DFT results

Compound; Space group; Functional; Result
Rb2TlAs; P21/m; r2SCAN+rVV10; splitting of the top two valence bands 0.02 eV
RuCsH2F8; C2/m; r2SCAN; average volume per atom 17 Å^3/atom
calcium lead plutonium oxide (CaPb2PuO6); P2_1/c; r2SCAN; heat of formation -2.3 eV atom⁻¹
CaPtIn3 intermetallic; I4mm; r2SCAN; Fermi-level DOS including spin-orbit effects 0.48 per eV per atom
ordered Hf0.9375Zr0.0625; P-6m2; r2SCAN; "unscreened free-electron (Drude) plasma energy 4.10 eV; position of the lowest plasmon resonance 9.22 eV; opaque-surface solar absorptance α_sol 42 %; visible light transmission (VLT) through a 10 nm film 17 %; hyperbolic bandwidth 0.00 eV; mean imaginary part of the interband dielectric function from 800 to 2500 nm 30"
Hf3CuSi3; C2/m; r2SCAN; "Drude plasma frequency 3.08 eV; root-mean-square Fermi velocity 4.24 ×10⁵ m/s; ρ·λ 23.1 ×10⁻¹⁶ Ω m²; smallest principal plasma frequency 2.80 eV; maximum plasma frequency 3.51 eV; best-axis ρλ 18.7 ×10⁻¹⁶ Ω m²"
C6H8N2S4; P2_1/c; r2SCAN+rVV10; "3p orbital population per S atom (occupied states) 3.9; occupied S 3p band centre relative to the VBM -3.29 eV"
NiIn2 intermetallic; Fm-3m; r2SCAN; "ε1 at 633 nm -1.2; optical dielectric constant (imaginary part, 633 nm) 12"
rubidium potassium bismuth antimonide (Rb4K2BiSb); P-6m2; r2SCAN+rVV10; "energy above the ground-state hull 3 meV per atom; cohesion energy 1.83 eV atom⁻¹; density ρ 3.34 g/cm^3; ΔHf (incl. SOC) -0.516 eV atom⁻¹"
rubidium manganese actinium bromide (RbMnAcBr6); P-31c; r2SCAN+U+rVV10; magnetization M 0.0 μ_B/atom
palladium indium antimonide (Pd8InSb2); Cm; r2SCAN; average volume per atom 17 Å^3/atom
HgIn8 intermetallic; I4/mmm; r2SCAN; "ε1 at 633 nm -38; optical dielectric constant (imaginary part, 633 nm) 17"
RbHgSnTe3; Cmcm; r2SCAN+rVV10; "ε2 at 3 eV excluding the intraband (Drude) term 10; ε2 at 5 eV excluding the intraband (Drude) term 6.6"
Sc2NbRu3 intermetallic; Cmmm; r2SCAN; mean imaginary part of the interband dielectric function from 800 to 2500 nm 16
TcTlH2Br8; C2/m; r2SCAN+rVV10; "me* (DOS) 3.1 m₀; effective conduction band density of states (300 K) 1.3e+20 cm^-3; E(next same-spin CB) − E(lowest CB) 0.49 eV; hole effective mass mp* 1.2 m₀; DOS effective mass m*_DOS (holes) 4.7 m₀; effective density of states in the valence band at 300 K 2.6e+20 cm^-3"
calcium copper germanide (CaCuGe); P-6m2; r2SCAN; "Ca 3d partial density of states at the Fermi level per eV per Ca atom 0.25; Cu 3d partial density of states at the Fermi level per eV per Cu atom 0.12; Ge 4s partial density of states at the Fermi level per eV per Ge atom 0.016; Ge 4p partial density of states at the Fermi level per eV per Ge atom 0.61"
Nb3SI3Br3Cl; P3m1; r2SCAN+rVV10 shifted to the HSE06 gap; "ordinary refractive index at 589 nm 2.64; nc(589 nm) 3.05"
barium strontium zinc phosphide (BaSrZnP2); Cmc2_1; r2SCAN+rVV10; splitting of the top two valence bands 0.09 eV
Cu2Zn3Al intermetallic; Fddd; r2SCAN; "absorption cross section per unit volume of a small sphere in water from 400 to 700 nm 11 μm²/μm³; absorption cross section per unit volume of a small sphere in water from 700 to 1350 nm 2.8 μm²/μm³"
Sc4FeCu intermetallic; P4/mmm; r2SCAN; (ρλ)_max (worst transport axis) 51.3 ×10⁻¹⁶ Ω m²
C6H17BClN; P2_1; HSE06; "calculated lowest direct bandgap 7.23 eV; bandgap calculated with spin–orbit coupling (SOC) 7.22 eV"
potassium strontium yttrium bromide (KSr2YBr8); P2/m; r2SCAN+rVV10; calculated Eg 4.5 eV
FeZn3Ca4Si8O24; P1; r2SCAN+U; "3d orbital population per Zn atom (occupied states) 10; occupied Zn 3d band centre relative to the VBM -5.60 eV; 3d orbital population per Fe atom (occupied states) 6.2; occupied Fe 3d band centre relative to the VBM -3.26 eV; 3p orbital population per Si atom (occupied states) 0.9; occupied Si 3p band centre relative to the VBM -6.74 eV"
sodium silver molybdenum oxide (NaAgMoO4); Pnma; r2SCAN; "linear pressure coefficient of Eg -7.1 meV/GPa; calculated hydrostatic deformation potential of the gap (dE_g/dlnV) 0.35 eV; calculated direct band gap deformation potential ∂Eg,dir/∂ln V 0.17 eV; bulk modulus under hydrostatic loading 49.6 GPa"